DFT results

hydroxylated α-cristobalite SiO$_2$(101) (single silanols, 4.9 OH/nm²), Sb atom (in C6H18ClGaSbSi2; bonded to Ga and 2 Si) of the adsorbed product of the step O-GaCl2* + Sb(SiMe3)3 → O-GaCl(Sb(SiMe3)2)* + SiMe3Cl (earlier: GaCl3 monomer binds at O-H and loses Cl as HCl), adsorbate coverage of 0.61 per nm² by r²SCAN ΔSCF on r²SCAN+rVV10 geometries (remark: not checked against measurements; the product may have lower forms) -> initial-state part of the Sb 3d5/2 shift (relative to Sb bonded to 3 Si in gaseous Sb(SiMe3)3) 1.02 eV